First-principles data

According to r2SCAN, a Ga atom (bonded to 5 O; 3.05 Å from the defect) at interstitial H (charge -1; as a hydroxyl; nearest metals Ga at 2.5 Å, In at 2.6 Å, Ga at 2.7 Å, Ga at 3.0 Å and Ga at 3.1 Å) in amorphous indium-gallium oxide (1:5 In:Ga) (remark: such values missed their lab check; a learned potential made the glass; metals trap two of the electrons, and in HSE06 such forms are almost never as stable as charge +1) has a ⁷¹Ga C_Q of 17.3 MHz and an asymmetry parameter η of the electric field gradient tensor of 0.55.

According to PBEsol + transition-state theory with r2SCAN vibrations, LiAl₃ (space group Pm3̄m, No. 221) (stoichiometric crystal) (remark: the same calculation in r2SCAN missed its lab check on diffusion in compounds; a lower path may exist) has an Ea of the formula-unit net-transport diffusivity (not tracer) at 300 °C of 1.75 eV, a log10[Df.u. (cm² s⁻¹)] for net mass transport of complete formula units, not tracer diffusion, at 100 °C of -24.4, a log10[Df.u. (cm² s⁻¹)] for net mass transport of complete formula units, not tracer diffusion, at 300 °C of -15.9 and a log10[Df.u. (cm² s⁻¹)] for net mass transport of complete formula units, not tracer diffusion, at 400 °C of -13.7.

At the r2SCAN-D4//ωB97X-D3(BJ) level, the gas-phase DEA reaction GaCl(AsH₃) + e⁻ → Ga(AsH₃)⁻ + Cl (remark: not checked against measurements) shows a minimum energy thermochemically required for the reaction at 0 K of 4.05 eV.

At the RPBE//r2SCAN+rVV10 level, the reaction SiH2(g) + Cl* → SiH2Cl* (insertion in a surface bond) at a surface Si atom that is rebonded to a step on Cl-terminated Si(001)-(2×1) stepped surface whose SB step edges are rebonded (4.73 nm² cell) (remark: not checked against measurements; a higher saddle may lie on the way; a structure isn't fully relaxed) shows an apparent barrier referenced to separated reactants of 0.02 eV.

According to PBEsol, F on As's site in cubic BAs (space group F-43m) (charge -1, 1 unpaired electron, F relaxed off the site) has a minimum fluorine–boron separation within the combined coordination environment of F and its starting site of 1.40 angstrom, a stretching constant k(F–B) for the nearest B among atoms neighboring F or its starting site of 20.9 eV/Å², a F–B distance for the 2nd to 3rd nearest B atoms among the neighbors of F and of its initial site of 2.58 angstrom, a F–B bond-stretching force constant k (2nd–3rd closest B among the neighbours of F and of its original site) of 0.4 eV/Å², a 4th shortest F···B contact distance among B atoms adjacent to F or to its initial position of 2.62 angstrom and a F–B stretching force constant for the 4th nearest B among the neighbors of F and of its initial site of 1.4 eV/Å².

According to PBE0-D3(BJ)//ωB97X-D3(BJ), the gas-phase dissociative ionization e⁻ + Mo(OMe)3 → Mo(OMe)2 + OCH3⁺ (rearranged) + 2 e⁻ (remark: not checked against measurements; a ground state's spin is unsure) has a minimum energy thermochemically required for the reaction at 0 K of 11.48 eV.

According to r2SCAN, a free-standing 0.57 nm thick (110) film of CuAl2 (space group I4/mcm) (5 atomic layers, both faces Al-terminated and cut 1.35 Å above the next Al layer, with 4.9 N atoms/nm² adsorbed in an ordered layer on the top face) has a N height above the topmost atom of the film of 0.050 angstrom and a d_min(N_ads–Al) of 1.81 angstrom.

At the LDA level, h-BN-like AlN with 8.33% La substitution on the cation sublattice, layers constrained to be planar (clamped to the wurtzite phase's (0001) plane at -2% biaxial strain, one quasi-random Al44La4N48 cell) (remark: not checked against measurements) shows a lattice parameter a of 3.098 angstrom and a cell parameter c of 5.092 angstrom.

According to rev-vdW-DF2, ZnEt2 adsorbed on bare RuAl(110) (coverage 1.00 per nm², intact) (remark: the same calculation in r2SCAN+rVV10 missed its lab check; at best metastable, as a reacted form is lower in r2SCAN+rVV10) has an adsorbate binding energy Eb (more negative = stronger binding) of -1.66 eV.

According to B3LYP-D4/C-PCM, the first transition state in the aqueous cleavage of the Si-Si bond of SiH2(OH)-SiF3 (a cluster model of silicon) by water (3 further explicit waters, in pure water, associative path; at this point: Si-O forms) (remark: the vibrations don't confirm a saddle) has a Si–Si distance to the leaving group of 2.356 angstrom, an absolute value of the imaginary frequency of 28 cm-1, a length of the forming Si–O bond of 2.821 angstrom and an angle of the bond being formed to the leaving-group bond of 175 °.

At the LAK + Boltzmann transport with a constant relaxation time level, A7 P (r2SCAN structure) (remark: the same calculation in r2SCAN missed its lab check on Hall coefficients for a constant mean free path; without dispersion, so weakly bound layers or chains may lie too far apart; the mean Hall coefficient's sign depends on the scattering that is assumed) shows a low-field Hall coefficient R0 for H ∥ a at T = 295 K of 40.8 ×10⁻¹⁰ m³/C, a normal Hall coefficient at 295 K in a weak magnetic field parallel to c (negative for n-type conduction) of 10.0 ×10⁻¹⁰ m³/C and an orientation-averaged normal Hall coefficient at 295 K (low field, negative for n-type conduction) of 30.5 ×10⁻¹⁰ m³/C.

According to r2SCAN on HSE06 geometries, a complex of Si-site C and Si-site P in quartz (SiO₂) (space group P3₂21, No. 154) (charge 0, spin 1/2, about C1 symmetry, nucleus: Si with 4 O at 1.61 to 1.63 Å, 2.7 Å from the atom with the most spin) (remark: this charge is never the stable one) has a local spin population from Voronoi analysis of 0.005 electrons.